Calculated properties

## fully H-covered Si(110) (one terminal H per top Si), surface Si atom (bonded to 3 Si, and to O of the adsorbate; level with the adsorbate-free surface's top heavy atom) beside reacted acetic acid (turned into C2H5O2 (with H from the slab, on Si)), θ = 0.80 nm⁻²
r²SCAN ΔSCF on r²SCAN+rVV10 geometries results
remark: other products may be lower
Si 2p3/2 BE (vs. E_vac of the adsorbate-free surface, one-point calibration to experiment): 104.69 eV
ΔBE(Si 2p3/2) vs. the substrate peak: 0.80 eV
initial-state Si 2p3/2 chemical shift referenced to the substrate signal: 0.39 eV
core-hole screening contribution to the Si 2p3/2 BE shift relative to the substrate signal: 0.41 eV